Computed values

gas-phase reaction SiH3Cl → SiH3 + Cl / r2SCAN+rVV10//PBE0-D3(BJ) (remark: not checked against measurements) / reaction enthalpy at 298 K 444.1 kJ/mol
gas-phase reaction SiCl3(NHEt) → SiCl3(NH2) + C2H4 / ωB97M-V//PBE0-D3(BJ) (remark: not checked against measurements) / reaction enthalpy at 298 K 71.2 kJ/mol / Gibbs energy of reaction at 298 K and 1 bar 24 kJ/mol / Gibbs energy of reaction at 500 K and 1 bar -10 kJ/mol / Gibbs energy of reaction at 700 K and 1 bar -44 kJ/mol
gas-phase reaction Hf(CH3O)3Cp + SiH3NHSiH3 → Hf(N(SiH3)2)(CH3O)2Cp + CH3OH, second reactant: a molecular model of an imide bridge; surface modeled: silicon nitride / r2SCAN-D4//ωB97X-D3(BJ) (remark: not checked against measurements) / reaction enthalpy at 298 K 37.5 kJ/mol
gas-phase reaction Sn(nBu)Cl3 → SnHCl3 + C4H8, C4H8: 1-butene / ωB97M(2)//PBE0-D3(BJ) (remark: not checked against measurements) / reaction enthalpy at 298 K 131.3 kJ/mol
gas-phase reaction SiH3(NsBu2) + NH3 → SiH3(NH2) + HNsBu2 / PBE0-D3(BJ) (remark: not checked against measurements) / reaction enthalpy at 298 K -3.8 kJ/mol / reaction entropy at 298 K and 1 bar 30 J/(mol K)
ligand-exchange pathway from TiCl4 + AlH3 to TiHCl3 + AlH2Cl in the gas phase / PW6B95-D3(BJ)//ωB97X-D3(BJ) (remark: not checked against measurements) / reaction enthalpy at 298 K 9.9 kJ/mol
gas-phase reaction Hf(CH3O)3Cp + cyclo[OSiH2OSiH2] → Hf(OSiH2OSiH2OCH3)(CH3O)2Cp, second reactant: a molecular model of a siloxane ring of two Si; surface modeled: silica / PW6B95-D3(BJ)//ωB97X-D3(BJ) (remark: not checked against measurements) / reaction enthalpy at 298 K -167.1 kJ/mol
gas-phase reaction GaH2(NEt2) → GaH + HNEt2 / PBE0-D3(BJ) (remark: not checked against measurements) / reaction enthalpy at 298 K 111.6 kJ/mol / reaction entropy at 298 K and 1 bar 145 J/(mol K)
gas-phase reaction MoF6 + C6H5OH → Mo(OC6H5)F5 + HF, second reactant: a molecular model of a phenolic hydroxyl; surface modeled: an oxidised carbon mask, or a resist / r2SCAN-D4//ωB97X-D3(BJ) (remark: not checked against measurements) / reaction enthalpy at 298 K -22.0 kJ/mol
gas-phase reaction cyclo[CH2CH2CH2CHCH] → cyclo[CH2CHCH2CHCH] + H / PBE0-D3(BJ) (remark: not checked against measurements) / reaction enthalpy at 298 K 384.7 kJ/mol / reaction entropy at 298 K and 1 bar 116 J/(mol K)
gas-phase reaction CH3N(CH3)CH2CHCH2 → HN(CH3)2 + CH2CCH2 / ωB97M-V//PBE0-D3(BJ) (remark: not checked against measurements) / reaction enthalpy at 298 K 114.5 kJ/mol
gas-phase reaction Zr(CH3O)(MeCp)2(CH3) → Zr(CH3O)(MeCp)2 + CH3 / ωB97M-V//PBE0-D3(BJ) (remark: not checked against measurements) / reaction enthalpy at 298 K 250.7 kJ/mol
gas-phase reaction SiH3N(CH3)2 → HN(CH3)2 + SiH2 / ωB97M-V//PBE0-D3(BJ) (remark: not checked against measurements) / reaction enthalpy at 298 K 269.1 kJ/mol
the gas-phase reaction MoOCl4 + Si(NH2)(OSiH3)3 → MoO(NH2)Cl3 + SiCl(OSiH3)3, second reactant: a molecular model of an amino group on oxide; surface modeled: silicon oxynitride / r2SCAN-D4//ωB97X-D3(BJ) (remark: not checked against measurements) / reaction enthalpy at 298 K -5.0 kJ/mol
gas-phase reaction MoOF4 + SiH(NH2)3 → MoH(OSi(NH2)3)F4, second reactant: a molecular model of a hydride on nitride; surface modeled: silicon nitride / PW6B95-D3(BJ)//ωB97X-D3(BJ) (ωB97X-V for some structures) (remark: not checked against measurements; the new group bends back onto the metal, which a surface may not allow) / reaction enthalpy at 298 K -44.0 kJ/mol
gas-phase reaction GaI3 + HF → GaFI2 + HI / ωB97M-V//PBE0-D3(BJ) / reaction enthalpy at 298 K 42.5 kJ/mol / Gibbs energy of reaction at 298 K and 1 bar 37 kJ/mol / Gibbs energy of reaction at 500 K and 1 bar 33 kJ/mol / Gibbs energy of reaction at 700 K and 1 bar 28 kJ/mol
gas-phase reaction TeH(NiPr2) → TeH(NHiPr) + propene / ωB97M-V//PBE0-D3(BJ) (remark: not checked against measurements) / reaction enthalpy at 298 K 65.4 kJ/mol / Gibbs energy of reaction at 298 K and 1 bar 9 kJ/mol / Gibbs energy of reaction at 500 K and 1 bar -31 kJ/mol / Gibbs energy of reaction at 700 K and 1 bar -70 kJ/mol
the gas-phase reaction Si(CH3)3(N(CH3)2) + Si(NH2)4 → Si(CH3)3(NHSi(NH2)3) + HN(CH3)2, second reactant: a molecular model of an amino group; surface modeled: silicon nitride / PBE0-D3(BJ)//ωB97X-D3(BJ) (remark: not checked against measurements) / reaction enthalpy at 298 K -15.2 kJ/mol
gas-phase reaction Y(NHtBu)3 → Y(NH2)(NHtBu)2 + Me2C=CH2 / ωB97M(2)//PBE0-D3(BJ) (remark: not checked against measurements) / reaction enthalpy at 298 K 68.4 kJ/mol
gas-phase reaction HfCl4 + Si(OH)(NH2)3 → Hf(OSi(NH2)3)Cl3 + HCl, second reactant: a molecular model of a silanol on nitride; surface modeled: silicon nitride / r2SCAN-D4//ωB97X-D3(BJ) (remark: not checked against measurements; the new group bends back onto the metal, which a surface may not allow) / reaction enthalpy at 298 K -42.0 kJ/mol
gas-phase reaction SiEt4 → SiHEt3 + C2H4 / PBE0-D3(BJ) (remark: not checked against measurements) / reaction enthalpy at 298 K 142.9 kJ/mol / reaction entropy at 298 K and 1 bar 169 J/(mol K)
addition reaction MoO2Cl2 + HCHO → Mo(HCOO)(OH)Cl2 in the gas phase / PBE0-D3(BJ)//ωB97X-D3(BJ) (remark: not checked against measurements) / reaction enthalpy at 298 K -55.9 kJ/mol
gas-phase reaction SeH(SiH3) → Se + SiH4 / ωB97M(2)//PBE0-D3(BJ) (remark: not checked against measurements) / reaction enthalpy at 298 K 250.1 kJ/mol
the gas-phase abstraction BCl3 + CH3 → BCl2 + CH3Cl / CCSD(T)//ωB97X-D3(BJ) / reaction enthalpy at 298 K 146.4 kJ/mol
silylation channel of the gas-phase WOF4 + SiH4 reaction leading to WO(SiH3)F3 + HF / PW6B95-D3(BJ)//ωB97X-D3(BJ) (remark: not checked against measurements) / reaction enthalpy at 298 K 123.4 kJ/mol
gas-phase reaction SiH3OC(CF3)(CHC(CF3)(O)) → SiH3OC(CF3)(CHCO) + CF3 / ωB97M(2)//PBE0-D3(BJ) (remark: not checked against measurements) / reaction enthalpy at 298 K 349.4 kJ/mol
gas-phase reaction W(NtBu)2(NMe2)2 + SiH4 → W(NtBu)2H(NMe2) + SiH3(NMe2) / ωB97M(2)//PBE0-D3(BJ) (remark: not checked against measurements) / reaction enthalpy at 298 K 21.8 kJ/mol
gas-phase reaction Sb(OEt)3 + H2O → Sb(OH)(OEt)2 + EtOH / CCSD(T)//PBE0-D3(BJ) (remark: not checked against measurements) / reaction enthalpy at 298 K 6.1 kJ/mol
the gas-phase reaction Al(CH3)ClF → Al(CH3)Cl + F / PBE0-D3(BJ) (remark: not checked against measurements) / reaction enthalpy at 298 K 629.5 kJ/mol / reaction entropy at 298 K and 1 bar 134 J/(mol K)
the gas-phase reaction BH2Br → BHBr + H / r2SCAN-D4//PBE0-D3(BJ) (remark: not checked against measurements) / reaction enthalpy at 298 K 414.0 kJ/mol
gas-phase reaction Ru(CO)5 → Ru(CO)4 + CO / CCSD(T)//PBE0-D3(BJ) (remark: the same calculation in ωB97M-V missed its lab check) / reaction enthalpy at 298 K 124.1 kJ/mol
the gas-phase oxidative addition IrH(CO)3 + H2O → IrH2(OH)(CO)3 / PW6B95-D3(BJ)//ωB97X-D3(BJ) (remark: the same calculation in ωB97M-V missed its lab check on transition metals' reaction enthalpies) / reaction enthalpy at 298 K 24.5 kJ/mol